Calculated properties

- Ni3Cu3Sn2 in Pmmm, no. 47: WC DOS within ~0.2 eV of E_F 0.546 states/eV per atom
- Fe6O in P-31m, no. 162: HSE06 DOS within ~0.2 eV of E_F 0.346 states/eV per atom, spin polarization near the Fermi level -53.96 %, max. atomic spin moment m_s 3.111 μB
- SrRu2Ga5 in Immm, +4.5% shear strain between [010] and [100]: PBEsol DOS within ~0.2 eV of E_F 0.502 states/eV per atom, total energy per atom referenced to zero strain 5.483 meV per atom, tangential stress 2.129 GPa
- MnFeCoNi5 in Amm2: HSE06 DOS within ~0.2 eV of E_F 0.197 states/eV per atom, spin polarization near the Fermi level -2.86 %, max. atomic spin moment m_s 3.903 μB
- Au2AgIn2Sn in R3m, no. 160, (0001) biaxial strain, ε = -3.6%: mTASK DOS within ~0.2 eV of E_F 0.289 states/eV per atom
- MnSi in Pm-3m, no. 221: r2SCAN-L DOS within ~0.2 eV of E_F 1.010 states/eV per atom, average band velocity magnitude at E_F 3.791 10⁵ m/s
- SnSHCl in R3m, no. 160: LDA (VWN) DOS within ~0.2 eV of E_F 0.283 states/eV per atom, average band velocity magnitude at E_F 2.209 10⁵ m/s
- LaPd2Al2 in P4/nmm, no. 129: optPBE-vdW DOS within ~0.2 eV of E_F 0.727 states/eV per atom
- Y2Sn3Si2 in C2/m, no. 12: PBEsol DOS within ~0.2 eV of E_F 0.464 states/eV per atom, shear modulus (VRH average) 26.00 GPa, VRH Young's modulus 69.22 GPa, Poisson's ratio (Hill) 0.331, speed of sound (longitudinal, polycrystalline) 4.089 km/s, shear sound speed (polycrystalline) 2.054 km/s
- HfNbSe2Te2 in C2/m, no. 12, (100)-plane biaxial strain: +1%, cell clamped out of plane: r2SCAN+rVV10 DOS within ~0.2 eV of E_F 0.483 states/eV per atom, total energy per atom referenced to zero strain 1.815 meV per atom, average in-plane normal stress (+ tensile, − compressive) 1.196 GPa
- Co2Pt in Cmcm, no. 63, -3.6% strain applied along the [100] axis: r2SCAN+rVV10 DOS within ~0.2 eV of E_F 0.656 states/eV per atom, spin polarization near the Fermi level -61.63 %, max. atomic spin moment m_s 2.010 μB, element-resolved orbital moment for the most magnetic element 0.051 μB, total energy per atom referenced to zero strain 10.33 meV per atom, uniaxial stress (+ tensile, − compressive) -7.958 GPa
- Cu3AsCl3 in Pm, no. 6: r2SCAN DOS within ~0.2 eV of E_F 0.100 states/eV per atom, shear modulus (VRH average) 14.44 GPa, VRH Young's modulus 37.76 GPa, Poisson's ratio (Hill) 0.308, speed of sound (longitudinal, polycrystalline) 3.538 km/s, shear sound speed (polycrystalline) 1.865 km/s
- Pd6Cu2B in Fm-3m, no. 225, at the lattice parameters of Pd6Ag2B: SCAN DOS within ~0.2 eV of E_F 0.496 states/eV per atom
- PbSn2ZnSe4 in P4mm, no. 99: PBEsol DOS within ~0.2 eV of E_F 0.115 states/eV per atom
- Pd3Al5 in Pmmm, no. 47, at the lattice parameters of Ag3Al5: HSE06 DOS within ~0.2 eV of E_F 0.273 states/eV per atom
- YPd5Al4 in P4/mmm, no. 123, -0.75% strain applied along the [100] axis: vdW-DF2 (remark: doubtful) DOS within ~0.2 eV of E_F 0.395 states/eV per atom